DFT results

PBEsol on HSE06 geometries predicts that a F_O-Si_Ge pair in α-quartz GeO2 [P3_121] (charge 0, spin 1/2, about C1 symmetry, nucleus: Ge with 3 O at 1.77 to 1.78 Å, with the most spin) (remark: this charge is never the stable one; the isotropic part lacks core polarization) has a ⁷³Ge isotropic HF parameter a of -683 MHz and a ⁷³Ge dipolar hyperfine constant T (A∥ = a_iso + 2T) of -15.7 MHz. r²SCAN on HSE06 geometries predicts that interstitial C in diamond-cubic Ge [Fd-3m] (at the measured lattice, charge +1, spin 1/2, about C2v symmetry, nucleus: Ge with 4 Ge at 2.44 to 2.45 Å, 7.31 Å from the atom with the most spin, mean of 4 alike) (remark: the isotropic part lacks core polarization) has a ⁷³Ge isotropic HF parameter a of -1.64 MHz and a ⁷³Ge dipolar hyperfine constant T (A∥ = a_iso + 2T) of -0.25 MHz.